First-principles data

compound & case & method & calculated electronic band gap [eV] & observed \\
\hline
GaAs & +4.5% axial strain in the [001] direction & r2SCANh & 1.1 & unstrained GaAs (cubic, F-43m): band gap = 1.35 eV \\